Simulation summary

[r2SCAN-D4//ωB97X-D3(BJ)] intermediate formed when TaBr5 undergoes gas-phase ligand exchange with AlI3 to yield TaBr4I and AlBrI2, singlet, both breaking and forming bonds present (remark: not checked against measurements): enthalpy relative to the separated reactants at 298 K = -69.2 kJ mol⁻¹
[r2SCAN-D4//ωB97X-D3(BJ)] reactant-side complex on the gas-phase potential energy surface for Mo(CO)5 + Si(OH)2(OSiH3)2 → MoH(OSi(OH)(OSiH3)2)(CO)5, singlet; second reactant: a molecular model of a geminal silanol; surface modeled: silica (remark: not checked against measurements): enthalpy relative to the separated reactants at 298 K = -91.9 kJ mol⁻¹
[r2SCAN-D4//ωB97X-D3(BJ)] an intermediate of the gas-phase ligand exchange CuCl + Al(CH3)3 → Cu(CH3) + Al(CH3)2Cl, singlet, with both the old and the new bonds (remark: not checked against measurements): enthalpy relative to the separated reactants at 298 K = -172.8 kJ mol⁻¹
[ωB97M-V//ωB97X-D3(BJ)] pre-reaction complex of the gas-phase insertion SiH2I2 + SiH2 → SiH2ISiH2I, 2S+1 = 1 (remark: not checked against measurements): enthalpy relative to the separated reactants at 298 K = -70.6 kJ mol⁻¹
[PBE0-D3(BJ)//ωB97X-D3(BJ)] reactant complex of the gas-phase reaction Ru(tmm)(CO)2 + SiH3NHSiH3 → RuH(N(SiH3)2)(tmm)(CO)2, singlet; second reactant: a molecular model of an imide bridge; surface modeled: silicon nitride; tmm: trimethylenemethane (remark: not checked against measurements): enthalpy relative to the separated reactants at 298 K = -124.1 kJ mol⁻¹
[PW6B95-D3(BJ)//ωB97X-D3(BJ)] gas-phase MoO2F2 + AlI3 ligand-exchange product complex before dissociation into MoO2FI and AlFI2, 2S+1 = 1 (remark: not checked against measurements): enthalpy relative to the separated reactants at 298 K = -144.0 kJ mol⁻¹
[r2SCAN-D4//ωB97X-D3(BJ)] an intermediate of the gas-phase oxidative addition Pt(PF3)3 + H2 → PtH2(PF3)3, singlet, with both the old and the new bonds (remark: not checked against measurements): enthalpy relative to the separated reactants at 298 K = -4.2 kJ mol⁻¹
[ωB97M-V//ωB97X-D3(BJ)] pre-reaction complex of the gas-phase insertion SiHCl3 + SiH2 → SiH3SiCl3, 2S+1 = 1 (remark: not checked against measurements): enthalpy relative to the separated reactants at 298 K = -29.2 kJ mol⁻¹
[r2SCAN-D4//ωB97X-D3(BJ)] intermediate formed when WOCl4 undergoes gas-phase ligand exchange with BH3 to yield WH(O)Cl3 and BH2Cl, singlet, both breaking and forming bonds present (remark: not checked against measurements): enthalpy relative to the separated reactants at 298 K = -64.6 kJ mol⁻¹
[PBE0-D3(BJ)//ωB97X-D3(BJ)] intermediate formed when RhCl(CO)2 undergoes gas-phase ligand exchange with AlI3 to yield RhI(CO)2 and AlClI2, singlet, both breaking and forming bonds present (remark: not checked against measurements): enthalpy relative to the separated reactants at 298 K = -203.2 kJ mol⁻¹
[ωB97M-V//ωB97X-D3(BJ)] gas-phase MoOF4 + Si2H6 ligand-exchange product complex before dissociation into MoH(O)F3 and SiH3SiH2F, 2S+1 = 1 (remark: not checked against measurements): enthalpy relative to the separated reactants at 298 K = -42.7 kJ mol⁻¹
[r2SCAN-D4//ωB97X-D3(BJ)] gas-phase TaF5 + SiH2I2 ligand-exchange product complex before dissociation into TaF4I and SiH2FI, 2S+1 = 1 (remark: not checked against measurements): enthalpy relative to the separated reactants at 298 K = -33.9 kJ mol⁻¹
[PW6B95-D3(BJ)//ωB97X-D3(BJ)] intermediate in the gas-phase formation of RhH2Cl(CO)2 from RhCl(CO)2 and H2 via oxidative addition, singlet, both breaking and forming bonds present (remark: not checked against measurements): enthalpy relative to the separated reactants at 298 K = -37.8 kJ mol⁻¹
[PBE0-D3(BJ)//ωB97X-D3(BJ)] intermediate local minimum on the gas-phase silylation path from RhCl(CO)2 + Si2H6 to Rh(SiH3)(CO)2 + SiH3Cl, singlet, whose only reacting bonds are the old Rh-Cl and the new Rh-Si, off the path (remark: not checked against measurements): enthalpy relative to the separated reactants at 298 K = -120.3 kJ mol⁻¹
[PBE0-D3(BJ)//ωB97X-D3(BJ)] reactant complex of the gas-phase reaction Al(CH3CH(CH3)O)(CH3)2 + Si(O)(OSiH3)3 → Al(CH3CH(CH2)O)(CH3)2 + Si(OH)(OSiH3)3, doublet; second reactant: a molecular model of a non-bridging oxygen, which is an Si-O radical; surface modeled: silica (remark: not checked against measurements): enthalpy relative to the separated reactants at 298 K = -278.7 kJ mol⁻¹
[PBE0-D3(BJ)//ωB97X-D3(BJ)] intermediate in the gas-phase formation of Rh(SiH2Cl)Cl2(PF3) from RhCl(PF3) and SiH2Cl2 via oxidative addition, triplet, with both the old and the new bonds, off the path (remark: not checked against measurements): enthalpy relative to the separated reactants at 298 K = -59.2 kJ mol⁻¹